First-principles data

crystal; symmetry; theory; remark; m_e* [m_0]
NbRbCl₆; R-3; GGA-PBEsol; doubtful; 1.85
Ga2TeSe4; C2/m; r2SCAN+D4; -; 0.38